Simulation summary

Formula; Space group; Functional; Cell volume per atom [Å³ per atom]
Mn2FeBe3; Cm; DFT-r2SCAN; 10.2